Calculated properties

[r²SCAN on HSE06 geometries] bixbyite In2O3 (Ia-3), N on O's site next to a vacancy of In, charge +1, spin 1/2, on the In site with 6 O at a mean 2.19 Å, about C1 symmetry (remark: this charge is never the stable one): total spin population on the In atoms = 0.03 electrons, total spin population on the N atoms = 0.70 electrons, total spin population on the O atoms = 0.27 electrons